a 4-layer stack of WS2 in AbA BcB AbA BcB stacking (sites lettered from the bottom, anions in capitals) was studied in HSE06 on r²SCAN+rVV10 geometries (remark: not checked against measurements), where its average electrostatic potential at the atoms of layer 2 relative to those of layer 1 (layers numbered from the bottom) equals -41.5 mV, its average electrostatic potential at the atoms of layer 3 relative to those of layer 2 (layers numbered from the bottom) equals 48.5 mV and its average electrostatic potential at the atoms of layer 4 relative to those of layer 3 (layers numbered from the bottom) equals -54.0 mV.